DFT results

With PBEsol, we obtain for an aluminum-on-cobalt substitution (Al_Co) (next to 4 Co and 8 Ir) in Ir5Co3 in Cmmm, #65 (sublattice concentration 1/12) a substitutional energy of -1.54 eV.

With r2SCAN+SOC, we obtain for an antimony-on-tin substitution (Sb_Sn) (next to 2 Ge and 2 Sn) in Si2GeSn in Pmm2, #25 (sublattice concentration 1/8) (remark: doubtful: it includes the strain energy of another functional's geometry) a substitutional energy of 0.48 eV.

Calculations on a copper-on-platinum substitution (Cu_Pt) in Ca3Pt6PdB2 in C2/m, #12 (sublattice concentration 1/18) with PBEsol yield a substitutional energy of 1.02 eV.

With mBEEF, we obtain for a phosphorus-on-sulfur substitution (P_S) (site 2 of 3) in SnPtS3Te in P3m1, #156 (sublattice concentration 1/12) (remark: doubtful: it includes the strain energy of another functional's geometry) a substitutional energy of 0.84 eV.

With r2SCAN+rVV10, we obtain for a chlorine-on-tellurium substitution (Cl_Te) (site 1 of 4) in TiMo3Te8 in Cm, #8 (sublattice concentration 1/16) a substitutional energy of -1.64 eV.

With r²SCAN, we obtain for a cadmium-on-lithium substitution (Cd_Li) (site 2 of 2) in CsLi2YBr6 in P1, #1 (sublattice concentration 1/6) a substitutional energy of 3.06 eV.

Calculations on a silver-on-zinc substitution (Ag_Zn) in ZnInPS in R3m, #160 (sublattice concentration 1/7) with r²SCAN yield a substitutional energy of 1.80 eV.

With r²SCAN, we obtain for a gallium-on-zinc substitution (Ga_Zn) (site 1 of 2) in MgZn4Te5 in I-4m2, #119 (sublattice concentration 1/12) a substitutional energy of 1.35 eV.

Calculations on Ag substituting for Cu in Cu2CdSnSe2Te2 in Fmm2 (1 in 8) with r2SCAN+rVV10 yield a substitutional energy of 0.15 eV.

Calculations on an iridium-on-selenium substitution (Ir_Se) in β-InSe in P63/mmc, #194 (sublattice concentration 1/16) with r2SCAN+D3(BJ)-ATM (remark: doubtful: it includes the strain energy of another functional's geometry) yield a substitutional energy of 4.17 eV.

Calculations on a nickel-on-tantalum substitution (Ni_Ta) in TaTe4 in C2/c, #15 (sublattice concentration 1/6) with HSE06 (remark: doubtful: it includes the strain energy of another functional's geometry) yield a substitutional energy of 1.96 eV.

Calculations on a boron-on-germanium substitution (B_Ge) in chalcopyrite ZnGeP2 (sublattice concentration 1/8) with HSE06 (remark: doubtful: it includes the strain energy of another functional's geometry) yield a substitutional energy of 1.32 eV.